Calculated properties

Within DD-r2SCAN, Mg incorporated on the Zr sublattice (MgZr) in monoclinic ZrO2 (P21/c) (net spin 1 μB at charge -1 and 0 μB at charge -2) (remark: one charge is never the lowest (negative U)) is found to have a (-1/-2) CTL above the VBM of 1.48 eV and a (-1/-2) CTL below the CBM of 4.53 eV.
The Ga-N pair (GaGe–NGe) in diamond-cubic Ge (in its lowest form at each charge) was studied in r2SCAN (remark: one charge would lose its carrier to a band), where its (-1/-2) CTL above the VBM equals 0.54 eV, its pressure coefficient of the (-1/-2) transition level relative to the valence band maximum equals 31 meV/GPa and its d[EC − ε(-1/-2)]/dP equals 16 meV/GPa.
Within PBEsol on r2SCAN geometries, an extra Ag atom in borosilicate glass with four B to 15 Si (mean over cells' lowest sites) (remark: not checked against measurements; the glass is a bond-switching model) is found to have a (+1/0) CTL above the VBM of 3.54 eV and a (0/-1) CTL above the VBM of 4.17 eV.
Within r2SCAN+rVV10 with HSE06 band edges + a hydrogenic model with r2SCAN's band mass, interstitial Al in rock-salt PbSe (Fm-3m) (remark: a lower state may be missing; spin-orbit coupling matters here, and is left out; this method missed its lab check) is found to have a (+3/+2) CTL above the VBM of 0.71 eV, a (+3/+2) CTL below the CBM of 0.01 eV, a (+2/+1) CTL above the VBM of 0.72 eV, a (+2/+1) CTL below the CBM of 0.00 eV, a (+1/0) CTL above the VBM of 0.72 eV and a (+1/0) CTL below the CBM of 0.00 eV.
The S-vacancy pair (SAs–VGa) in CuAu-type In0.5Ga0.5As (an ordered alloy, in its lowest form at each charge) was studied in DD-r2SCAN (remark: not checked against measurements), where its (-1/-2) CTL above the VBM equals 0.36 eV, its pressure coefficient of the (-1/-2) transition level relative to the valence band maximum equals -9 meV/GPa and its d[EC − ε(-1/-2)]/dP equals 109 meV/GPa.
Within DD-RSH-CAM, Br incorporated on the P sublattice (BrP) in cubic GaP is found to have a (+2/+1) CTL above the VBM of 1.66 eV, a (+2/+1) CTL below the CBM of 0.65 eV, a (+1/0) CTL above the VBM of 1.99 eV and a (+1/0) CTL below the CBM of 0.32 eV.
Within r2SCAN with HSE06 band edges, P incorporated on the La sublattice (PLa) in cubic La2O3 (on the 8a site with 6 O neighbours at a mean 2.45 Å) (remark: r2SCAN misplaces the host's 4f levels; the host's gap may be too narrow) is found to have a (+2/0) CTL above the VBM of 3.28 eV and a (+2/0) CTL below the CBM of 1.64 eV.
Within r2SCAN, O incorporated on the N sublattice (ON) in wurtzite AlN (net spin 0 μB at charge +1 and 1 μB at charge 0) (remark: one charge is never the lowest (negative U); this method missed its lab check) is found to have a (+1/0) CTL above the VBM of 4.70 eV and a (+1/0) CTL below the CBM of 0.21 eV.
Within G0W0@r2SCAN + r2SCAN relaxation energies, Gd incorporated on the Al sublattice (GdAl) in monoclinic Al7BN8 (Cm) (an ordered alloy, on the 4b site with 4 N neighbours at a mean 1.90 Å) (remark: a charge may not be stable; the carriers may be the host's own; the host's gap may be too narrow; not converged with the cell's size; not checked against measurements; 4f levels left out) is found to have a (-1/-2) CTL above the VBM of 5.06 eV.
Within r2SCAN, the B-vacancy pair (BSi–VSi) in zinc-blende Si0.5Ge0.5 (an ordered alloy, net spin 2 μB at charge -1 and 1 μB at charge -2) (remark: the spin is unsure; the pair isn't bound at some charges; this method missed its lab check) is found to have a (-1/-2) CTL above the VBM of 0.59 eV and a (-1/-2) CTL below the CBM of 0.19 eV.
Within r2SCAN+rVV10, Ni adsorbed on free-standing single-layer GaTe (remark: the same atoms are lower as another defect; such values missed their lab check) is found to have a (+1/0) CTL above the VBM of 0.12 eV, a (+1/0) CTL below the CBM of 1.73 eV, a (+1/0) charge transition level relative to the vacuum level of -5.42 eV, a (0/-1) CTL above the VBM of 2.01 eV, a (0/-1) CTL below the CBM of -0.17 eV and a (0/-1) charge transition level relative to the vacuum level of -3.52 eV.
Within HSE06, the N-O pair (NC–OC) in 4H-SiC (on the hexagonal site of C and the quasi-cubic site of C, net spin 0 μB at charge +1 and 1 μB at charge 0, in a metastable form at charge +1) (remark: one charge is never the lowest (negative U)) is found to have a (+1/0) CTL above the VBM of 2.92 eV and a (+1/0) CTL below the CBM of 0.22 eV.
Within r2SCAN with HSE06 band edges, the Zn interstitial (Zn_i) in rhombohedral perovskite LaAlO3 (remark: a lower state may be missing; r2SCAN misplaces the host's 4f levels; a charge may not be stable; the host's gap may be too narrow) is found to have a (+1/0) CTL above the VBM of 4.79 eV, a (+1/0) CTL below the CBM of 0.53 eV, a (0/-1) CTL above the VBM of 4.96 eV and a (0/-1) CTL below the CBM of 0.36 eV.
Li incorporated on the Cd sublattice (LiCd) in cubic ordered Mg0.75Cd0.25Te (P-43m) (an ordered alloy) was studied in DD-RSH-CAM (remark: spin-orbit coupling matters here, and is left out; a lower state may be missing; this method missed its lab check), where its (+1/-1) CTL above the VBM equals 0.57 eV and its (+1/-1) CTL below the CBM equals 2.79 eV.
The C-vacancy pair (CO–VO) in corundum (Al2O3) (net spin 1 μB at charge +3 and 0 μB at charge +2) was studied in HISS (remark: it has rearranged away from the named sites; one charge is never the lowest (negative U); this method missed its lab check), where its (+3/+2) CTL above the VBM equals 2.85 eV and its (+3/+2) CTL below the CBM equals 6.60 eV.
Within DD-RSH-CAM, Ir incorporated on the In sublattice (IrIn) in cubic ordered In0.25Al0.75As (P-43m) (an ordered alloy) (remark: spin-orbit coupling matters here, and is left out; less sure for a partly filled d or f shell) is found to have a (+1/0) CTL above the VBM of 0.80 eV, a (+1/0) CTL below the CBM of 1.46 eV, a (0/-1) CTL above the VBM of 1.13 eV and a (0/-1) CTL below the CBM of 1.13 eV.
Within HSE06, the Mg-H pair (Mg_Si–H_i) in β-Si3N4 (P63/m) (net spin 1 μB at charge 0 and 0 μB at charge -1, in a metastable form at charge -1) is found to have a (0/-1) CTL above the VBM of 0.87 eV and a (0/-1) CTL below the CBM of 4.90 eV.
La incorporated on the C sublattice (LaC) in orthorhombic Si2CN4 (Aea2) was studied in r2SCAN with HSE06 band edges (remark: less sure for a partly filled d or f shell; the carriers may be the host's own; a charge may not be stable; the host's gap may be too narrow; this method missed its lab check), where its (-1/-2) CTL above the VBM equals 4.54 eV and its (-1/-2) CTL below the CBM equals 1.23 eV.
The As interstitial (As_i) in tetragonal ordered Mg0.5Zn0.5Se (P-4m2) (an ordered alloy) was studied in r2SCAN+rVV10 with HSE06 band edges (remark: a lower state may be missing; the guest may have taken a host atom's site; a charge may not be stable; the host's gap may be too narrow), where its (+2/+1) CTL above the VBM equals 0.53 eV and its (+2/+1) CTL below the CBM equals 2.41 eV.
Nb adsorbed on free-standing single-layer 2H-MoS2 was studied in HSE06 (remark: the same atoms are lower as another defect; such values missed their lab check), where its (+1/0) CTL above the VBM equals 1.19 eV, its (+1/0) CTL below the CBM equals 1.03 eV, its (+1/0) charge transition level relative to the vacuum level equals -5.18 eV, its (0/-1) CTL above the VBM equals 2.48 eV, its (0/-1) CTL below the CBM equals -0.25 eV and its (0/-1) charge transition level relative to the vacuum level equals -3.90 eV.
Re on Sn's site in rutile SnO2 (P42/mnm) (net spin 2 μB at charge +1 and 3 μB at charge 0) was studied in HSE06, where its (+1/0) CTL above the VBM equals 2.49 eV and its (+1/0) CTL below the CBM equals 0.37 eV.
an isolated Cl adatom on 2% biaxially compressed free-standing monolayer 2H-WS2 was studied in HSE06 (remark: such values missed their lab check), where its (0/-1) CTL above the VBM equals 1.27 eV, its (0/-1) CTL below the CBM equals 1.28 eV and its (0/-1) charge transition level relative to the vacuum level equals -4.76 eV.
Within HSE06, the Zn vacancy (VZn) in sphalerite ZnTe (in its lowest form at each charge) (remark: not checked against measurements) is found to have a (-1/-2) CTL above the VBM of 0.46 eV, a pressure coefficient of the (-1/-2) transition level relative to the valence band maximum of -5 meV/GPa and a d[EC − ε(-1/-2)]/dP of 114 meV/GPa.
As incorporated on the Ga sublattice (AsGa) in monoclinic Ga2O3 (on the Ga site with 6 O neighbours at a mean 2.00 Å, net spin 1 μB at charge +1 and 0 μB at charge 0, in a metastable form at charge +1) was studied in DD-r2SCAN (remark: one charge is never the lowest (negative U)), where its (+1/0) CTL above the VBM equals 3.33 eV and its (+1/0) CTL below the CBM equals 2.21 eV.